1. 3R-tantalum diselenide: r2SCAN+rVV10 density of states within about 0.2 eV of the Fermi energy 0.747 states/eV per atom, average band velocity magnitude at E<sub>F</sub> 2.784 10⁵ m/s